Calculated properties

Formula; Symmetry; Case; Theory; Remark; Result
amorphous Ga-Zn oxide (Ga:Zn = 1:2); -; "Zn atom (bonded to 4 O; 3.00 Å from the defect) at an O vacancy holding two H (charge 0; as two H on metals; the missing O was bonded to 2 Ga and 1 Zn; nearest metals Zn at 1.7 Å, Ga at 2.3 Å, Ga at 2.3 Å, Zn at 3.4 Å and Ga at 3.4 Å)"; r²SCAN; "not checked against measurements; a learned potential made the glass; with the core hole its sign may differ"; "initial-state Zn 1s binding-energy shift (relative to its element's mean in the defect-free film) -0.11 eV; initial-state Zn 1s binding-energy shift (relative to the same atom without the defect) 0.02 eV"
bare GaN(10-10); -; reaction SiH3(NiPr2) → SiH3* + NiPr2* (dissociative adsorption), A_cell = 0.99 nm²; rev-vdW-DF2//r2SCAN+rVV10; not checked against measurements; adsorption energy before reaction (negative if bound) -1.17 eV
Cu; No. 225; randomly distributed Mg_Cu substitutional defects, 5.8 for every 100 atomic sites of the perfect crystal; r2SCAN on PBEsol geometries; -; density of states at the Fermi level 0.28 states/(eV atom)
TiO2(110) (rutile, clean surface); -; "surface Ti atom (bonded to 5 O, and to Cl of the adsorbate; 1.3 Å below the adsorbate-free surface's top heavy atom; one of 2 alike) beside the adsorbed product of the step Si2Cl6 → SiCl3* + SiCl3* (SiCl3 = trichlorosilyl), adsorption density 0.87 nm⁻²"; r2SCAN on r2SCAN+rVV10 geometries; "the product may have lower forms; less sure, as electrons probably drifted into a level that the hole pulls down"; Bader charge of Ti (with the core hole, counting its charge) 2.05 e
amorphous Ga-Zn oxide (Ga:Zn = 1:1); -; "Zn atom (bonded to 4 O; 2.91 Å from the defect) at interstitial H (charge -1; as H on metal; nearest metals Ga at 1.6 Å, Zn at 2.2 Å, Ga at 2.5 Å, Zn at 2.9 Å and Zn at 3.0 Å)"; HSE06 on r2SCAN geometries; "such values missed their lab check; a learned potential made the glass; usually not the lowest form at this charge"; quadrupole coupling C_Q of ⁶⁷Zn 24.6 MHz
a Si vacancy with added 3 H near the interface of pseudomorphic Si0.75Ge0.25 on Si(001); -; 3.4 Å into the Si0.75Ge0.25 from interface 1; HSE; "one site in one model; this method missed its lab check"; "transition level above valence band of Si0.75Ge0.25 (+1/0) 0.05 eV; transition level above valence band of Si0.75Ge0.25 (0/-1) 0.66 eV"
α-Al2O3; -; (Cl_O + C_Al) complex, most stable configuration of each charge state; r²SCAN; "the supercell may bias an open shell's anisotropy; not checked against measurements"; "lowest principal value of the elastic dipole (positive if it expands the crystal) (charge +1, Fermi level at the valence band top) 8.4 eV; middle principal value of the elastic dipole (positive if it expands the crystal) (charge +1, Fermi level at the valence band top) 20.4 eV; highest principal value of the elastic dipole (positive if it expands the crystal) (charge +1, Fermi level at the valence band top) 22.5 eV"
clean InP(110); -; "Si atom (in Cl3Si; bonded to 3 Cl, and to In of the surface) of the adsorbed product of the step Si2Cl6 → SiCl3* + SiCl3* (SiCl3 = trichlorosilyl), adsorption density 0.68 nm⁻²"; PBEsol ΔSCF on r2SCAN+rVV10 geometries; "its lab check passed, but had no case like this; the product may have lower forms"; core-level Si 2p3/2 binding energy (from the vacuum level of the adsorbate-free surface, calibrated to one measured line) 106.83 eV
wurtzite-type ZnO(10-10), clean surface; -; ligand transfer O* + BF3 → O-BF2* + F*, which hands F to a top Zn atom (originally bonded to 3 O), 1.34 nm² slab cell; r2SCAN+rVV10; "not checked against measurements; a higher saddle may lie on the way; the saddle covers only a later part of the step"; transition-state energy (relative to the separated reactants) -1.40 eV
TiCpCl3 adsorbed on Si/Ti-terminated Ti5Si3(0001); -; -; r2SCAN+rVV10//rev-vdW-DF2; "the same calculation in rev-vdW-DF2 missed its lab check; run without spin, with rev-vdW-DF2's change with spin added; the program warned about an electronic state"; "adsorption energy (negative if bound) -2.69 eV; formation energy (against Ti(s), CH4(g), HCl(g) and H2(g)) -1.12 eV"
cubic BN (F-43m) with Ge on 1.56% of the B sites (1.3×10²¹ cm⁻³); -; periodic array of neutral dopants, at the undoped r2SCAN lattice, no spin-orbit coupling; r²SCAN; the same calculation in HSE06 missed its lab check; "Fermi level above the valence band edge 5.369 eV; optical effective mass of the electrons 0.422 m_e; unscreened plasma energy 2.08 eV"
Si(111), with one OH on each top Si atom; -; ordered monolayer of the silanetriol C18H40O3Si (O-H* + R-Si(OH)3 → O-Si(OH)2R* + H2O, R = octadecyl); r2SCAN+rVV10 on rev-vdW-DF2 geometries; "this kind of calculation missed its lab check; the silanes aren't cross-linked"; packing density with the lowest energy per molecule (out of 3.13 and 3.91) 3.13 molecules/nm²
nitrogen atom adsorbed on the Al/Rh termination of RhAl(110); -; least strongly bound atom of the N adlayer (5.3 nm⁻², 4 per cell), lowest-energy site, other adatoms remaining on the surface; rev-vdW-DF2; metastable, as a structure with two adatoms bonded lies lower; "vibrational frequency of N in the fixed host (lowest of three modes) 427 cm⁻¹; vibrational frequency of N in the fixed host (middle of three modes) 490 cm⁻¹; vibrational frequency of N in the fixed host (highest of three modes) 585 cm⁻¹"
(110) surface of MgF2; -; reaction Mg* + 2 F* + Hacnac(g) → Mg vacancy + MgF(acnac)(g) + HF(g) (acnac = 4-iminopent-2-en-2-olate) at a top Mg atom (originally bonded to 5 F), 1.58 nm² slab cell; ωB97M-V//r2SCAN+rVV10; r2SCAN+rVV10 missed its lab check on which materials etch; overall reaction energy per atom removed 5.31 eV
a-InGaO (In:Ga = 1:2); -; O atom (neighbours Ga at 1.89 Å (which has 5 O), In at 2.11 Å (5 O), In at 2.14 Å (5 O), In at 2.36 Å (6 O)), pristine structure from quench run 4, 1 eV line broadening, absolute energy scale set by the measured peak of ZnO; r2SCAN with half a core hole; "not checked against measurements; a learned potential made the glass"; "peak cross-section of the O K-edge absorption (1st of 5 peaks) 0.89 Mb; peak cross-section of the O K-edge absorption (2nd of 5 peaks) 0.88 Mb; peak cross-section of the O K-edge absorption (3rd of 5 peaks) 0.65 Mb; peak cross-section of the O K-edge absorption (4th of 5 peaks) 0.98 Mb; peak cross-section of the O K-edge absorption (5th of 5 peaks) 0.53 Mb"
zincblende GaAs; No. 216; (Va_As + Ga_As) complex, most stable configuration of each charge state; r²SCAN; -; "relaxation volume (charge -1, Fermi level at the valence band top) -5.8 Å³; relaxation volume (charge -1, Fermi level at the conduction band bottom) -23.5 Å³; slope of the formation energy with tensile biaxial strain in the (001) plane (charge -1, Fermi level at the valence band top, minimum over orientations) -12 meV/%; slope of the formation energy with tensile biaxial strain in the (001) plane (charge -1, Fermi level at the valence band top, maximum over orientations) 65 meV/%; slope of the formation energy with tensile strain under uniaxial stress along [110] (charge -1, Fermi level at the valence band top, minimum over orientations) -21 meV/%; slope of the formation energy with tensile strain under uniaxial stress along [110] (charge -1, Fermi level at the valence band top, maximum over orientations) 85 meV/%"
amorphous In-Zn oxide (In:Zn = 1:5); -; "O atom (neighbours Zn at 1.91 Å (which has 2 O), Zn at 2.00 Å (4 O), Zn at 2.09 Å (4 O), In at 2.24 Å (6 O); 2.84 Å from the defect) at an O vacancy (charge 0; the missing O was bonded to 1 In and 3 Zn; nearest metals Zn at 1.3 Å, Zn at 1.5 Å, Zn at 2.1 Å, In at 2.6 Å and In at 3.4 Å)"; HSE06 on r2SCAN geometries; "such values missed their lab check; a learned potential made the glass; includes a lasting rearrangement of the glass"; "quadrupole coupling C_Q of ¹⁷O -1.29 MHz; field-gradient asymmetry η 0.52"
gaseous Cu(hfac); -; name: (hexafluoroacetylacetonato)copper; G0W0@ωB97X-D3(BJ)//ωB97X-D3(BJ); not checked against measurements; "binding energy of occupied level 1 (counted from the highest, with levels of like energy grouped) 9.3 eV; binding energy of occupied level 2 (counted from the highest, with levels of like energy grouped) 9.7 eV; binding energy of occupied level 3 (counted from the highest, with levels of like energy grouped) 10.4 eV; binding energy of occupied level 4 (counted from the highest, with levels of like energy grouped) 10.7 eV; binding energy of occupied level 5 (counted from the highest, with levels of like energy grouped) 10.9 eV; binding energy of occupied level 6 (counted from the highest, with levels of like energy grouped) 12.1 eV"
one adsorbed magnesium atom at a step with a triangular microfacet (B type) on the (0001) surface of hafnium; -; -; transition-state theory on PBEsol; "the same calculation in r2SCAN+rVV10 missed its lab check on barriers; the prefactor is assumed, and may be tenfold off"; "rate per path of descending the step by exchange (25 °C) 0.0011 s⁻¹; rate per path of descending the step by exchange (100 °C) 1.4 s⁻¹; rate per path of descending the step by exchange (250 °C) 5000 s⁻¹; rate per path of descending the step by exchange (400 °C) 460000 s⁻¹"
SiHI2(ads) → SiHI(ads) + I(ads) on C54-TiSi2(131) (Si/Ti termination, a < b < c); -; -; optB88-vdW//rev-vdW-DF2; not checked against measurements; reaction energy (each species adsorbed separately) -0.75 eV
SiH4(a) → SiH3(a) + H(a) on Si-terminated NbSi2(10-12) predosed to a coverage of 6.5 Br atoms/nm²; -; slab cell with a surface area of 1.53 nm²; r2SCAN+rVV10//rev-vdW-DF2; "not checked against measurements; the surface itself rearranges"; reaction energy (each species adsorbed separately) -0.28 eV
near-interfacial oxygen vacancy in the SiO2/GaN(1-100) system; -; 2-coordinated site (all Si) in amorphous SiO2, 4.5 Å away from interface 1; r²SCAN; "one site in one model; not converged with the cell's size; the same calculation in HSE06 missed its lab check"; transition level above valence band of GaN (+2/0) 0.39 eV
aqueous MoO2(OH)-OMoO2OH + F⁻ reaction (Mo–O cleavage, MoO3 cluster model); -; 1 M etchant, 2 more waters treated explicitly, bond from the metal to the incoming group forms first; LC-ωPBE-D3(BJ)/SMD//B3LYP-D4; "this method missed its lab check; the change with temperature is unreliable; the metal has fewer neighbors than in many solids, so may react far more easily than its film; the metal may hold too few waters; ωB97M-V's barriers on metals are below measured ones; forms with a further bridge, which can be much lower, were left out"; log10 of the Eyring rate per bond in s⁻¹ (80 °C, 1 mol/L of etchant) 6.5
gaseous MnCl(CO)5; -; name: pentacarbonylchloromanganese; binary-encounter-Bethe (BEB) theory on G0W0 levels//ωB97X-D3(BJ); not checked against measurements; "electron-impact ionization rate coefficient (Maxwellian electrons, kT = 2 eV) 5.1e-16 m³/s; electron-impact ionization rate coefficient (Maxwellian electrons, kT = 3 eV) 3.7e-15 m³/s; electron-impact ionization rate coefficient (Maxwellian electrons, kT = 5 eV) 2.3e-14 m³/s; electron-impact ionization rate coefficient (Maxwellian electrons, kT = 10 eV) 1.3e-13 m³/s"
TiN; No. 225; periodically ordered alloy containing 1 Zr_Ti per 8 Ti lattice sites, neutral Ti7ZrN8 cell of symmetry Fm-3m, in tension along [100], other stresses relaxed; RPBE; "not checked against measurements; earlier instabilities weren't tested; the pure host has one before its peak"; "ideal tensile strength (first peak of the true stress) 27.2 GPa; engineering tensile strain at the peak stress 12.5 %; change in the ideal tensile strength from the pure host's -3.9 %"
protolytic elimination of HCl from RuCl2(CO)3 + HCOOH to form Ru(HCOO)Cl(CO)3 in the gas phase; -; -; PW6B95-D3(BJ)//ωB97X-D3(BJ); the same calculation in ωB97M-V missed its lab check on activation energies; activation enthalpy at 298 K (from separated reactants, singlet path) -30.1 kJ/mol
transition state in the aqueous oxidation of the Si-Ge bond of SiH3-GeH3 (a cluster model of SiGe) by H2SO5; -; "3 further explicit waters, etchant at 1 mol/L, its parts already together, one-step oxidation; at this point: Si-O forms, Ge-O forms, Si-Ge breaks, O-O breaks and 2 H transfers"; B3LYP-D4/C-PCM; -; "Si-Ge distance (bond to the leaving group) 2.489 Å; magnitude of the imaginary frequency 549 cm-1; Si-O distance (forming bond) 1.879 Å; angle between the forming bond and the bond to the leaving group 74 degrees"
a-InZnO (In:Zn = 2:1); -; Zn atom (bonded to 4 O at 1.94 to 1.99 Å), non-defective cell, melt-quench realization 3; LAK on r2SCAN geometries; "such values missed their lab check; a learned potential made the glass"; quadrupole coupling C_Q of ⁶⁷Zn -8.8 MHz
reaction Al(CH3CH(CH2)CH3)2(acac)* → Al(CH3CH(CH2)CH3)2* + acac* on Al/Cu-terminated η2-CuAl(001) (axes b < c < a); -; acac: acetylacetonate; rev-vdW-DF2; this method puts whole depositions too far uphill; reaction energy (each species adsorbed separately) 0.85 eV
reaction Mo((CH3)3CN)2(N(CH3)2)2* → Mo((CH3)3CN)2(N(CH3)2)* + N(CH3)2* on Si-terminated tetragonal MoSi2(112) precovered with 1.8 (CH3)3CN per nm²; -; slab cell with a surface area of 1.65 nm²; rev-vdW-DF2; "the barrier may be far too high, as the path may not begin at the reactant's lowest pose; the surface itself rearranges; the layer rearranges into a higher form than its reference, and a lower one may exist"; "Mo-N distance in the transition state (breaking bond) 3.13 Å; magnitude of the transition state's imaginary frequency (rigid slab) 89 cm-1; net Bader charge on the adsorbate in the transition state -1.69 e; zero-point correction to the forward barrier -0.01 eV"
InGaZnO4 (R3m) with P on 11.1% of the Ga sites (1.4×10²¹ cm⁻³); -; crystal with Ga and Zn in separate layers, periodic array of neutral dopants, at the undoped r2SCAN lattice, site symmetry m, no spin-orbit coupling; HSE06 on r2SCAN geometries; "not checked against measurements; another form is close in energy, and other methods may prefer it"; dopant scattering potential for electrons (rms matrix element times cell volume, between states 0.73 Å⁻¹ apart and 1.51 eV from the band edge) 12 eV Å³
aqueous Si-Si bond cleavage of SiHF-Si by water with H3PO4 assisting, ten-atom silicon cage capped with H, edge site, as on the (100) face (cluster model); -; microsolvated by 3 extra waters, 1 mol/L etchant, associative route; PBE0-D3(BJ)/SMD//B3LYP-D4; this method missed its lab check; "Gibbs energy of the reactant complex relative to the separated reactants (25 °C) 28.2 kJ/mol; Gibbs energy of the first transition state relative to the separated reactants (Si-O forms and H transfer, 25 °C) 78.0 kJ/mol; Gibbs energy of the first intermediate relative to the separated reactants (adduct, 25 °C) 57.2 kJ/mol; Gibbs energy of the second transition state relative to the separated reactants (Si-Si breaks, 25 °C) 83.8 kJ/mol; Gibbs energy of the second intermediate relative to the separated reactants (with the bond broken and a new group on the center, 25 °C) 77.6 kJ/mol; Gibbs energy of the third transition state relative to the separated reactants (3 H transfers, 25 °C) 85.3 kJ/mol"